First-principles data

intermetallic NbWCrMn (F-43m), neutral Mn-site vacancy, 32-atom cell / DFT-PBEsol / density of states within about 0.4 eV of the Fermi energy: 0.590 states/eV per atom
LaAuO (lanthanum gold oxide) (P4/nmm) / DFT-PBEsol (remark: doubtful: the gap is so narrow that the bands may be inverted) / CBM effective mass: 0.24 mₑ
SnGe11 (tin germanide) (R3), Sb substituting for Sn, 1 in 4 / hybrid DFT (HSE06) / density of states within about 0.4 eV of the Fermi energy: 0.152 states/eV per atom
theta-Al2O3(100), 11.5 Å film / rigid-ion Morse (force field) / surface energy γ: 1.72 J m⁻² [experimental value: Al2O3 (phase not stated): mean surface energy 0.905 J/m² (polycrystal)]